Computed values

harmonic transition-state theory on RPBE//rev-vdW-DF2 predicts that the elementary step BH3* → BH2* + H* on the Rh(111) surface precovered by 2.5 Me-amd nm⁻² (1.57 nm² cell, Me-amd: N,N'-dimethylacetamidinate) (remark: any barrier to entering the layer is left out) has a log10 γ (reaction probability per gas-phase collision with the surface, no blocking by the layer, 300 °C) of 0.0.
harmonic transition-state theory on r2SCAN+rVV10//rev-vdW-DF2 gives Ru(CH2CHCHCH2)(CO)3* → Ru(CO)3* + CH2CHCHCH2* on Ru(0001) precovered with 10.1 O atoms/nm² (1.59 nm² cell) (remark: the same calculation in rev-vdW-DF2 missed its lab check on clean surfaces' barriers; the barrier may be too high, as the path starts above the reactants' lowest state; only an estimate, as no saddle converged; may be too fast, as any rise to the separated fragments isn't counted) a log10 γ (reaction probability per gas-phase collision with the surface, no blocking by the layer, 300 °C) of 0.0.
harmonic transition-state theory on RPBE//rev-vdW-DF2 gives the surface reaction H2O(ads) → OH(ads) + H(ads) on Cp-covered Mo(321) (2.4 Cp nm⁻²) (1.67 nm² cell) (remark: the layer has a lower arrangement that the search missed; any barrier to entering the layer is left out) a log10 γ (reaction probability per gas-phase collision with the surface, no blocking by the layer, 300 °C) of -5.1.
harmonic transition-state theory on RPBE//rev-vdW-DF2 gives the reaction Ir(C2H4)2(acac)* → Ir(C2H4)2* + acac* on Ir(211) precovered with 7.7 NH per nm² (1.82 nm² cell, acac: acetylacetonate) (remark: the barrier may be far too high, as the path may not begin at the reactant's lowest pose; DFT didn't follow the whole path; may be too fast, as any rise to the separated fragments isn't counted) a log10 γ (reaction probability per gas-phase collision with the surface, no blocking by the layer, 300 °C) of -32.3.